Simulation summary

With r2SCAN+SOC, we obtain for Cu3AsTe4 (space group Pmn21) a theoretical band gap of 0.00 eV.
Calculations on a (100) slab of Ga3PAs2 (space group C2) (film thickness 17.8 Å) with DFT-HSE06 yield a theoretical band gap of 1.57 eV.
Calculations on Nb2WMo6 (space group C2/m) with HSE03 yield a theoretical band gap of 0.00 eV.
With rev-vdW-DF2, we obtain for NaTaOCl4 (space group C2/m) a theoretical band gap of 2.73 eV.
Calculations on a two-dimensional crystal of FeNiSe4 (space group C2/m) (thickness of 2 layers) with HSEsol yield a theoretical band gap of 0.00 eV.
Calculations on a (110) slab of Ti4Nb4Ir (space group I4/mmm) (film thickness 13.6 Å) with HSEsol yield a theoretical band gap of 0.00 eV.
With HSE03, we obtain for Zr4Ni4LiAg (space group P4/m) a theoretical band gap of 0.00 eV.
With DFT-r2SCAN, we obtain for a (11-20) slab of ordered Mg0.5Hg0.25Zn0.25Te (space group P3m1) (film thickness 11.2 Å) a theoretical band gap of 1.79 eV.